Simulation summary

Compound	Symmetry	Theory	Magnetization M [μ_B/atom]
Hf₂TiVO₈	C2/m, #12	r2SCAN	0.1